DFT results

[HLE16] Sc3In2Ga2N7 [R3m]: average electron effective mass = 0.65 m0
[r²SCAN+D3(BJ)] SeO2 [P212121], at 1 GPa (remark: doubtful): average electron effective mass = 0.82 m0
[r2SCAN] wurtzite MgTe [P63mc]: average electron effective mass = 0.19 m0
[HSE06] Ca4Bi2O [I4/mmm], +1% uniaxial strain along [100]: average electron effective mass = 0.24 m0
[HSE12] CTe2 [P42/mnm] (remark: doubtful): average electron effective mass = 0.72 m0
[optB88-vdW] PbGe2Cl6 [C2/m]: average electron effective mass = 0.52 m0
[PBEsol] BaSrZr2O6 [Imm2], -2% uniaxial strain along [100]: average electron effective mass = 0.67 m0
[r2SCAN] minium (Pb3O4), -1.2% uniaxial strain along [110]: average electron effective mass = 0.38 m0
[PBEsol+D3(BJ)] C10H12N2 [P21/c]: average electron effective mass = 1.51 m0
[MS1] Pb8SSe7 [P-6m2]: average electron effective mass = 0.23 m0
[r2SCAN] KMg4PAs2 [P4/mmm], at 2 GPa (remark: doubtful): average electron effective mass = 0.39 m0
[r²SCAN+D3(BJ)-ATM] C16H10ZnN4S4 [C2], +2% biaxial strain in the (010) plane, other dimensions held (remark: doubtful): average electron effective mass = 2.70 m0
[r2SCAN] Li2RaGeSe4 [I-42m], -2.4% uniaxial strain along [100]: average electron effective mass = 0.42 m0
[MS1] C6H2F4O2 [P21/c], +2% biaxial strain in the (010) plane: average electron effective mass = 0.62 m0
[r²SCAN+D3(BJ)] C22H2F10O2Se3 [P-1] (remark: doubtful): average electron effective mass = 7.26 m0
[r2SCAN] Ca2B2SiO7 [P-421m], -1% uniaxial strain along [100]: average electron effective mass = 0.59 m0
[r2SCAN] KAuCl4 [C2/c], on the lattice of RbAuCl4 (remark: doubtful: the result may have an error that comes from the set-up or the analysis): average electron effective mass = 8.15 m0
[PBEsol] Ga2SiGeO6 [P31m], at 12 GPa: average electron effective mass = 0.37 m0
[r2SCAN] Ag2CdSiSe2Te2 [C2]: average electron effective mass = 0.11 m0
[mTASK] CsSbF4 [C2]: average electron effective mass = 1.49 m0
[PBEsol] KCaSbCl6 [P312]: average electron effective mass = 1.11 m0
[r²SCAN+rVV10] LaScAl2O6 [P4/mmm]: average electron effective mass = 0.81 m0
[r2SCAN] Ba4Sn2SO7 [C2/m]: average electron effective mass = 0.46 m0
[r²SCAN+D3(BJ)] C8H6BrN3O2 [P-1] (remark: doubtful): average electron effective mass = 4.47 m0
[TASK] Ag3AsS4 [Pmn21], +2% biaxial strain in the (100) plane: average electron effective mass = 0.27 m0
[WC] NiHgF6 [R-3] (remark: doubtful): average electron effective mass = 2.33 m0
[r2SCAN] K3NaNb4O12 [Im-3m] (remark: doubtful): average electron effective mass = 0.41 m0
[r2SCAN] NaLiZrF6 [P312], on the lattice of NaLiTiF6 (remark: doubtful): average electron effective mass = 5.28 m0
[SG4] hemusite (Cu6SnMoS8), +5.4% shear strain between [110] and [001]: average electron effective mass = 0.18 m0
[r²SCAN+D3(BJ)] C27H20OSe2 [P-1] (remark: doubtful: the cell isn't fully relaxed): average electron effective mass = 3.47 m0
[rVV10] C5H5BrClN [Pca21], at 1 GPa: average electron effective mass = 2.95 m0
[PBEsol] Sn4Se3Te, two-dimensional structure (remark: doubtful): average electron effective mass = 0.09 m0